DFT results

Rh<sub>5</sub>W (space group P-62m, #189) / r²SCAN / rigidity modulus: 130 GPa / Young modulus: 340 GPa
MnMo<sub>5</sub> (space group P4/mmm, #123) / r²SCAN / rigidity modulus: 102 GPa / Young modulus: 266 GPa
TaMgLaCaO<sub>6</sub> (space group P2<sub>1</sub>, #4) / r²SCAN / rigidity modulus: 83 GPa / Young modulus: 211 GPa
Co<sub>20</sub>Ti<sub>3</sub>B<sub>6</sub> (space group Fm-3m, #225) / r²SCAN / rigidity modulus: 121 GPa / Young modulus: 310 GPa